Simulation summary

PBEsol run on rhombohedral Co1 Fe2 Ni1(11-20) surface (R3m), thickness t = 4.9 Å finished: net spin moment = 2.0 μB/atom